Task: estimate the r2SCAN+rVV10 result for the 189Os nuclear gamma resonance (NGR) spectrum of rhombohedral CaI12La6Os [R-3].
Answer: Os Mössbauer isomer shift with respect to the ¹⁸⁹Ir source -3.09 mm/s

Q: What does r2SCAN+rVV10 give for the 189Os nuclear gamma resonance (NGR) spectrum of triclinic F7OsPb [P-1]?
A: The Os Mössbauer isomer shift with respect to the ¹⁸⁹Ir source is 0.22 mm/s.